Simulation summary

Compound; Case; Method; Remark; Result
exchange reaction WHCl4(g) + SiH4(g) → WH2Cl3(g) + SiH3Cl(g); -; ωB97X-D3(BJ); a structure keeps a stray imaginary mode; "new W–H bond length in the first product 1.67 Å; MBO(W–H) for the new bond in the first product 0.92; first product's Hirshfeld charge on tungsten 0.44 e"
the gas-phase silylation WH2Cp2 + Si2Cl6 → WH(SiCl3)Cp2 + SiHCl3; -; ωB97X-D3(BJ); -; "first reactant's reacting W–H bond length 1.70 Å; BO_Mayer(W–H) of the reacting bond in reactant 1 0.90; W Hirshfeld charge (first reactant) 0.17 e; reacting Si–Si bond distance in reactant 2 2.31 Å; Si-Si Mayer bond order (reacting bond, second reactant) 0.90; Hirshfeld charge of the reacting Si atom in the second reactant 0.24 e"
transition state of the gas-phase insertion WH2Cp2 + SiHCl → WH(SiH2Cl)Cp2; singlet-state reaction; ωB97X-D3(BJ); -; "W-H distance (breaking bond) 2.14 Å; bond order (Mayer) of the W–H bond undergoing cleavage 0.22; forming W–Si bond length 2.69 Å; W–Si Mayer bond order (forming bond) 0.69; forming Si–H bond length 1.58 Å; Si–H Mayer bond order (forming bond) 0.73"